DFT results

According to r2SCAN meta-GGA, Hf4GePN2 (space group #187) has a DOS at EF of 0.24 per eV per atom.
According to r2SCAN meta-GGA, the La-Ir-Pt compound La12Ir5Pt2 (space group #12) has a DOS at EF of 0.78 per eV per atom.